DFT results

| Compound | Symmetry | System | Method | Result |
|---|---|---|---|---|
| Nb | Im-3m | Nb 3d5/2 core level | HSE06 | E_B referred to the Fermi level 201.05 eV |
| rock-salt vanadium mononitride | Fm-3m | V(2p) photoemission peak, reference: vanadium, in space group 229 | r2SCAN | E_B referred to the Fermi level 512.58 eV; chemical shift of the core level 0.48 eV; core-level binding energy shift due to initial-state effects 1.08 eV; final-state part of the XPS binding energy shift -0.60 eV |
| A15 triniobium aluminide | - | Nb(3d) photoemission peak, reference: niobium, in space group 229 | r2SCAN | E_B referred to the Fermi level 202.46 eV; chemical shift of the core level 0.16 eV; core-level binding energy shift due to initial-state effects 0.22 eV; final-state part of the XPS binding energy shift -0.06 eV |
| cubic Ta3Al2C | P4_132 | Al(2p3/2) photoemission peak | HSE06 | E_B referred to the Fermi level 72.62 eV |
| orthorhombic Ta3B4 | Immm | Ta(4f) photoemission peak, reference: tantalum, in space group 229 | r2SCAN | E_B referred to the Fermi level 23.03 eV; chemical shift of the core level 1.43 eV; core-level binding energy shift due to initial-state effects 1.24 eV; final-state part of the XPS binding energy shift 0.19 eV |
| gamma-molybdenum monocarbide | - | Mo(3d) photoemission peak, reference: molybdenum, in space group 229 | r2SCAN | E_B referred to the Fermi level 227.87 eV; chemical shift of the core level -0.03 eV; core-level binding energy shift due to initial-state effects -0.14 eV; final-state part of the XPS binding energy shift 0.11 eV |
| B82 Ni2In | - | In(3d) photoemission peak, reference: indium, in space group 139 | r2SCAN | E_B referred to the Fermi level 443.24 eV; chemical shift of the core level -0.66 eV; core-level binding energy shift due to initial-state effects -0.69 eV; final-state part of the XPS binding energy shift 0.03 eV |
| Fe3Co4 | R-3m | Co 2p core level, reference: CoTe2, in space group 164 | r2SCAN | E_B referred to the Fermi level 778.85 eV; chemical shift of the core level 0.79 eV; core-level binding energy shift due to initial-state effects 1.04 eV; final-state part of the XPS binding energy shift -0.26 eV |